Calculated properties

Within ωB97M-V/SMD//B3LYP-D4, water attack on the Ge-H bond of the GeH(SiH3)2-H cluster (model for SiGe), aided by H3PO4, in aqueous solution (microsolvated by 3 additional H2O, c(etchant) = 1 mol/L, direct path without an adduct) (remark: this method missed its lab check) is found to have a Gibbs energy of the reactant complex relative to the separated reactants (25 °C) of 30.6 kJ/mol, a Gibbs energy of the transition state relative to the separated reactants (Ge-O forms, Ge-H breaks and H transfer, 25 °C) of 149.7 kJ/mol and a Gibbs energy of the product complex relative to the separated reactants (25 °C) of 35.4 kJ/mol. Si–C bond cleavage in the SiC or SiCO cluster model SiF3-CH2CH2SiH3 by HF2⁻ in aqueous solution (associative pathway, 3 additional explicit waters, etchant concentration 1 mol/L) was studied in PBE0-D3(BJ)/SMD//B3LYP-D4 (remark: this method missed its lab check), where its Gibbs energy of the reactant complex relative to the separated reactants (25 °C) equals 36.8 kJ/mol, its Gibbs energy of the first transition state relative to the separated reactants (Si-F forms, 25 °C) equals 38.1 kJ/mol, its Gibbs energy of the first intermediate relative to the separated reactants (adduct, 25 °C) equals 8.3 kJ/mol, its Gibbs energy of the second transition state relative to the separated reactants (Si-F forms and H transfer, 25 °C) equals 46.4 kJ/mol, its Gibbs energy of the second intermediate relative to the separated reactants (adduct, 25 °C) equals 40.0 kJ/mol and its Gibbs energy of the third transition state relative to the separated reactants (Si-C breaks and H transfer, 25 °C) equals 115.5 kJ/mol.